HSE06 on r²SCAN geometries run on cubic BN (F-43m) containing 1.3×10²¹ cm⁻³ substitutional Mg on B sites (1.56% site fraction), periodic dopants in the neutral charge state, lattice vectors of the r2SCAN-relaxed undoped host, spin-orbit effects omitted (remark: not checked against measurements; unreliable, as the coarse k-mesh may polarize the carriers falsely; its carriers are neither clearly free nor bound) finished: E_c(minority spin) − E_c(majority spin) = 0.003 eV
DFT-r2SCAN run on rutile GeO₂ (space group P4₂/mnm), (Hᵢ + As_Ge) complex, charge 0, C1 symmetry, local vibrational mode: the 2nd highest of 2, a bend or wag of H across its bond to O finished: fraction of the mode's kinetic energy localized on the defect's H atom = 0.95, squared amplitude of the normalised mass-weighted eigenvector on one O atom at a distance of 0.98 Å from the defect H = 0.04, angle between the c axis and the displacement of the defect H atom = 76 °
DFT-PBEsol run on single chlorine atom on the (101̄0) face of ruthenium (remark: not checked against measurements) finished: adsorption energy relative to the free atom (negative = bound) = -4.232 eV
DFT-r2SCAN run on amorphous In-Ga-Zn oxide (In:Ga:Zn = 2:1:2), Zn atom (bonded to 4 O; 3.80 Å from the defect) at interstitial H (charge -1; as H on metal; nearest metals Zn at 1.6 Å, In at 1.9 Å, Ga at 3.4 Å, Zn at 3.5 Å and Zn at 3.5 Å) (remark: such values missed their lab check; a learned potential made the glass; usually not the lowest form at this charge) finished: ⁶⁷Zn NQCC (C_Q) = 18.3 MHz, η_Q = 0.51
DD-PBE0 on HSE06 geometries run on zinc-blende GaP (space group F-43m), Mg on Ga's site next to interstitial H, charge -1, spin 1/2, about Cs symmetry, nucleus: Mg with 1 H at 2.13 Å and 4 P at 2.44 to 2.49 Å, part of the defect, 3.92 Å from the atom with the most spin (remark: this charge is never the stable one) finished: magnesium-25 quadrupole coupling constant eQV_zz/h = 5.94 MHz, local spin population from Voronoi analysis = 0.033 electrons
DFT-r2SCAN run on β-Si₃N₄, (V_N + B_Si) complex, 3-coordinate N site, mean N–Si bond length 1.73 Å, spin-only moments 1 μB (charge -1) and 0 μB (charge -2) (remark: one charge is never the lowest (negative U); the pair isn't bound at some charges; the carrier changes its orbital on the way; one vibration describes it poorly; such barriers missed their lab check, and real ones can be far lower) finished: classical electron trapping barrier from configuration-coordinate potential energy curves, defect charge -1 before capture = 0.42 eV, E_b (Marcus), electron capture, q = -1 = 0.07 eV, classical barrier for hole capture at charge state -2 (configuration-coordinate diagram) = 2.29 eV, ΔE_b for h⁺ capture (Marcus), initial charge state -2 = 0.60 eV
HISS run on O at an interstitial site in amorphous In-Ga-Zn oxide (In:Ga:Zn = 3:1:2 at. ratio), where the defect of charge 0 is a peroxide species, first O coordinated to Ga at 1.86 Å and In at 2.27 Å, second to Zn at 2.02 Å and In at 2.32 Å (remark: a learned potential made the glass; not checked against measurements, and a related check on crystals missed; a single hole may be bound too weakly; one site in one model) finished: acceptor level (1-/0) below E_c = 0.48 eV
r²SCAN+rVV10 with HSE06 band edges run on ordered Ga₀.₅Al₀.₅Sb (space group P4̄m2), Ni_Al defect, alloy with an ordered atomic arrangement (remark: spin-orbit coupling matters here, and is left out; less sure for a partly filled d or f shell; this method missed its lab check) finished: acceptor level (1-/0) above E_v = 0.44 eV, acceptor level (1-/0) below E_c = 0.66 eV
DFT-r2SCAN run on WSi₂ (C11b) (211) twin boundary with Ta on W sites, substituted for the most compressed W atom, one solute atom per 0.85 nm² of grain boundary (remark: not checked against measurements) finished: ΔE_seg from a substitutional site in bulk WSi₂ (negative = attractive) = 0.04 eV
r²SCAN ΔSCF on r²SCAN+rVV10 geometries run on clean m-HfO₂(001), surface Hf atom (bonded to 5 O, and to O of the adsorbate; 0.8 Å below the adsorbate-free surface's top heavy atom) beside intact adsorbed H2O, areal coverage of 0.95 per square nanometer (remark: its lab check passed, but had no case like this; the surface is metastable, as it has a lower form; its calibration, in a metal, may not carry over; at best metastable, as a reacted form is lower; less sure for a transition metal in a compound) finished: binding energy E_b of the hafnium 4f7/2 level with respect to the vacuum level of the surface without adsorbates (calibrated to one measured line) = 22.26 eV
r²SCAN+rVV10 run on cubic zinc-blende AlN with 4.17% of the cations substituted by Sr and 4.17% by Ge, no applied stress, one SQS realization with cell contents Al₄₄Sr₂Ge₂N₄₈ finished: average AIM (Bader) charge of Al = 2.49 e, average AIM (Bader) charge of Ge = 2.03 e, average AIM (Bader) charge of Sr = 1.38 e, average AIM (Bader) charge of N = -2.42 e
HSEsol run on rhombohedral LaAlO₃ (space group R3̄c), (F_O + Ca_La) complex, lowest formation energy configuration for each q (remark: rough, as the host's stress is far from linear; the supercell may bias an open shell's anisotropy; depends on the cell's size; not checked against measurements) finished: dE_f/dε_∥ ((001) biaxial strain, tension positive, charge state +1, E_F = E_VBM) = 237 meV/%, lowest slope of formation energy vs. tensile strain among defect orientations, uniaxial stress along [100], charge +1, Fermi level at the valence band maximum = 13 meV/%, maximum strain derivative of the defect formation energy over orientations, uniaxial tension along [100], charge state +1, Fermi level at the VBM = 101 meV/%
rev-vdW-DF2 run on decomposition of AlI₃* to AlI₂* + I* over Al/Sc-terminated Al₃Sc(111) in the presence of preadsorbed atomic chlorine (8.6 atoms/nm²), A = 1.16 nm² (remark: the saddle has no imaginary mode on a rigid slab) finished: transition-state Al–I bond length for the bond being broken = 3.68 Å, Bader charge on the adsorbate in the transition state (net) = -0.35 e, ZPE difference between transition state and initial state = -0.02 eV
r²SCAN+rVV10 run on clean, 2×1-reconstructed (001) face of silicon, band of the Si-H stretch of SiH bonded to three Si (one mode per cell) at the reacting site after the step Ge2H6(g) → Ge2H5* + H* (at neighbouring atoms of two dimers in one row (bare Si and bare Ge)), simulation cell of 2.4 nm² (remark: the product may have lower forms) finished: vibrational frequency in the harmonic approximation = 2137 cm⁻¹, Morse estimate of the anharmonic vibrational wave number = 2056 cm⁻¹, vibrational wavenumber in the harmonic approximation with hydrogen exchanged for deuterium = 1538 cm⁻¹
DFT-PBEsol run on diffusion of the pair of substitutional S and a vacancy on Ni sites along the coincidence interface of NiAl(110) with Ru(0001), coincidence lattice with 8:15 surface cells, θ = 30°, ε(Ru) = -0.2%, -2.2% (remark: the same calculation in r2SCAN missed its lab check; an idealized interface) finished: segregation energy referenced to the identical defect in bulk NiAl (negative values favor segregation) = -2.25 eV
DD-r²SCAN run on A-type La₂O₃, C_O defect, total magnetic moment 0 μB for q = +6 and 1 μB for q = +5, metastable configuration at q = +6 (remark: one charge is never the lowest (negative U); an unsure charge correction) finished: generalised configuration coordinate offset ΔQ between the +6 and +5 charge states = 3.15 amu^½ Å, largest shift in atomic position between the relaxed +6 and +5 charge states = 0.38 Å
DFT-r2SCAN run on amorphous multicomponent oxide with In, Ga and Zn cations in a mole ratio of 10:1:1, In atom (bonded to 5 O; 3.70 Å from the defect) at an O vacancy holding one H (charge +1; as H on metal; the missing O was bonded to 3 In and 1 Ga; nearest metals Ga at 1.9 Å, In at 2.3 Å, In at 2.5 Å, In at 2.8 Å and In at 3.5 Å) (remark: not checked against measurements; a learned potential made the glass; without the cell's charged background, about 0.2 eV higher per unit of positive charge; with the core hole its sign may differ) finished: initial-state ΔBE(In 1s) vs. the In mean in the defect-free film = 0.03 eV, initial-state ΔBE(In 1s) vs. the same atom without the defect = 0.07 eV
rev-vdW-DF2 on r²SCAN+rVV10 geometries run on GeS₂ glass, reaction S-S + HBr → S-Br + H-S of one molecule with one S-S bond, at one 2.06 Å bond picked for a low transition state, with the attacked S bonded to 1 S and 1 Ge, and the leaving S to 2 S at an angle of 107° to the bond (remark: the same calculation in r2SCAN+rVV10 missed its lab check on reaction energies; a learned potential made the glass) finished: E(product) − E(empty glass) − E(free molecule) = 0.55 eV
PBEsol ΔSCF on r²SCAN geometries run on bixbyite In2O3 (space group Ia-3), Ga on In's site next to Zr on In's site, charge +1, on the In site with 6 O at 2.18 Å and the In site with 6 O at 2.13 to 2.23 Å, atom: O with 1 Zr at 2.08 Å, 1 Ga at 2.11 Å and 2 In at 2.29 Å, 2.1 Å from the defect (remark: such values missed their lab check) finished: O 1s core-level shift relative to the perfect crystal = 0.37 eV
DFT-r2SCAN run on W2N (space group I41/amd), Co on W's site finished: net Bader charge of cobalt = 0.23 e, Co site moment, m(Co) = 1.80 μB, Ω_rel = 0.4 Å³, shortest cobalt-nitrogen distance = 2.12 Å, shortest cobalt-tungsten distance = 2.62 Å
HISS run on AlN, (V_Al + Si_Al) complex, spin state with total moment 3 μB for defect charge +1 and 2 μB for defect charge 0 (remark: the spin is unsure; this method missed its lab check) finished: donor level (0/1+) above E_v = 1.86 eV, donor level (0/1+) below E_c = 4.75 eV
DFT-HSE06 run on interstitial oxygen near the interface of a HfO₂/SiO₂ stack on Si₀.₇₅Ge₀.₂₅(001) strained to the Si lattice, 0.0 Å into the Si0.75Ge0.25 from interface 1, the upper (001) face of Si0.75Ge0.25 against SiO2, bonded to 2 Si at charge 0, bonded to 2 Si at charge -2 (remark: one site in one model; its rebonding leaves an atom further out short of a bond) finished: net spin magnetic moment in charge state -1 = 1 μB, minimum bond length at the O atom (O–Si bond), charge state -1 = 1.629 Å, IAO partial charge on O (charge state -1) = -0.96 e, Hirshfeld spin on the main spin-bearing atom, Ge, q = -1 = 0.34 μB
HSE06 on r²SCAN geometries run on amorphous multicomponent oxide with In, Ga and Zn cations in a mole ratio of 2:1:3, In atom (bonded to 6 O; 3.81 Å from the defect) at an O vacancy (charge +2; the missing O was bonded to 3 In and 1 Zn; nearest metals In at 2.2 Å, Zn at 2.4 Å, In at 2.4 Å, In at 2.5 Å and Zn at 2.8 Å) (remark: such values missed their lab check, which had only other elements; a learned potential made the glass) finished: ¹¹⁵In nuclear quadrupole coupling constant (C_Q) = -114 MHz
optB88-vdW//rev-vdW-DF2 run on splitting of CH₂CCHC* into CH₂C* and CHC* on the (111) face of iridium with preadsorbed nitrogen at 3.9 × 10¹⁴ cm⁻², A = 1.03 nm² (remark: not checked against measurements) finished: energy of reaction with all species adsorbed separately = 0.46 eV
HSE06 on r²SCAN geometries run on amorphous gallium zinc oxide with an atomic Ga:Zn ratio of 2:1, O atom (bonded to 2 Ga and 1 Zn; 3.26 Å from the defect) at an O vacancy holding one H (charge -1; as H on metal; the missing O was bonded to 2 Ga and 1 Zn; nearest metals Ga at 1.8 Å, Ga at 1.9 Å, Ga at 3.1 Å, Ga at 3.1 Å and Zn at 3.3 Å) (remark: such values missed their lab check; a learned potential made the glass; metals trap two of the electrons) finished: electric quadrupole coupling constant C_Q of the O-17 nucleus = 5.60 MHz
r²SCAN with semicore states run on amorphous multicomponent oxide with In, Ga and Zn cations in a mole ratio of 3:2:1, Ga atom (bonded to 4 O at 1.81 to 1.88 Å) (the lower in coupling of 2 such), non-defective cell, melt-quench realization 4 (remark: such values missed their lab check; a learned potential made the glass) finished: ⁷¹Ga quadrupole coupling constant (C_Q) = -11.7 MHz
r²SCAN+rVV10 run on hydroxylated (001) surface of anatase TiO₂ with 4.7 terminal OH per nm², etch step *Ti + *OH + HF(g) → *Ti-F + H2O(g) (HF turning OH into H2O), cell area 1.28 nm² finished: length of the newly formed Ti-F bond in the product = 1.79 Å
ωB97M-V//r²SCAN+rVV10 run on CoCp2 adsorbed on bare InP(110), intact molecule, surface coverage 0.68 nm^-2 (remark: the same calculation in r2SCAN+rVV10 missed its lab check) finished: ΔE_ads (negative means binding) = -0.98 eV
DFT (LDA) run on antipolar orthorhombic (Pbca) ZrO2 with Al on 6.25% of the cation sites and compensating vacancies on 1.56% of the O sites, with the dopants filling adjacent cation planes in turn, normal to the polar phase's c axis, stress-free, Zr30Al2O63 cell (remark: not checked against measurements) finished: shortest pseudocubic lattice parameter = 4.973 Å, intermediate pseudo-cubic cell parameter = 5.015 Å, long-axis lattice parameter of the pseudocubic cell = 5.179 Å
ωB97M-V/SMD//B3LYP-D4 run on TS1 for H₃O⁺ acid hydrolysis of the Si-O bond in Si(OH)F₂-OSiH₃, a SiO₂ cluster model, in water, 2 further explicit waters, etchant at 1 mol/L, associative path; at this point: Si-O forms finished: Si-O Wiberg bond order (bond to the leaving group) = 0.76, IAO-derived charge of the silicon center = 2.04 e, IAO charge on the leaving O = -1.02 e, Wiberg index for the partially formed Si-O bond = 0.20
DFT-PBEsol run on isolated In adatom at the A-type step (square microfacet) of Pt(111) (remark: the same calculation in r2SCAN+rVV10 missed its lab check on barriers) finished: upper-terrace diffusion barrier (hopping) = 0.102 eV, energy barrier for hops parallel to the step, at its lower edge = 0.435 eV, energy barrier for an adatom at the upper step edge to hop down to the lower terrace = 0.191 eV, excess energy of the hop-down transition state over the terrace-hop transition state = 0.077 eV, exchange barrier for interlayer transport down the step, measured from the upper-edge site = 0.674 eV, excess energy of the exchange-descent transition state over the terrace-diffusion transition state = 0.559 eV
r²SCAN+rVV10 run on H-terminated Ge(100)-(2×1) (one H per dimer atom), etch step (*Ge)2(*GeH)Ge(OH) + H2O(g) → (*Ge)2Ge(OH)2 + *GeH2 (H2O breaking the Ge-Ge dimer bond), in-plane cell area of 1.28 nm² finished: change in outward dipole moment per cell from the initial surface to the transition state = 0.31 e Å, Hirshfeld charge at the saddle point on the O atom taking part in the reaction = -0.18 e, Hirshfeld charge at the saddle point on the H atom taking part in the reaction = 0.13 e, change in outward dipole moment per cell from the initial surface to the adsorbed products = 0.08 e Å